Simulation summary

Task: estimate the HSE12 result for the (11-20) surface of MgSnF6 in R-3 (10.6 Å film).
Answer: calculated lowest direct band-gap energy E_dir 7.868 eV

Q: What does HSE give for the GaO5SrTa (110) surface in No. 15 (10.4 Å thin film)?
A: The calculated lowest direct band-gap energy E_dir is 5.372 eV.

Q: What does HSE give for Cl2H3Rb5 in No. 12?
A: The calculated lowest direct band-gap energy E_dir is 4.344 eV.

Q: What does MS-B86bl give for the SiSn (001) surface in No. 95 (H-terminated 8.9 Å slab)?
A: The calculated lowest direct band-gap energy E_dir is 1.522 eV.

Task: estimate the WC result for the Mg3N4SnSr (010) surface in No. 8 (3.4 Å thin film).
Answer: calculated lowest direct band-gap energy E_dir 0.691 eV

Q: What does mBEEF give for Sc2Se3 in P21/m?
A: The calculated lowest direct band-gap energy E_dir is 1.572 eV.
Experimentally, Sc2Se3 (Fddd) has a band gap of 2.13 eV.

Q: What does HISS+SOC give for the K2RbSb3Sn (010) surface in No. 8 (8.6 Å thin film)?
A: The calculated lowest direct band-gap energy E_dir is 0.393 eV.

Task: estimate the HSE result for the thallium chloride (110) surface in No. 225 (11.2 Å thin film).
Answer: calculated lowest direct band-gap energy E_dir 3.015 eV
Measurements on bulk TlCl (Pm-3m) find a smallest direct gap of 3.42 eV.

Task: estimate the HSE result for the CdTe4Zn3 (010) surface in No. 8 (8.7 Å thin film).
Answer: calculated lowest direct band-gap energy E_dir 2.526 eV

Q: What does HSE give for AuI3Na in No. 12?
A: The calculated lowest direct band-gap energy E_dir is 1.268 eV.

Task: estimate the WC result for the BiLi9Sb2 (001) surface in No. 71 (20.8 Å thin film).
Answer: calculated lowest direct band-gap energy E_dir 0.731 eV

Task: estimate the AM05 result for the (001) surface of KAuS3 in C2/c (6.9 Å film).
Answer: calculated lowest direct band-gap energy E_dir 2.356 eV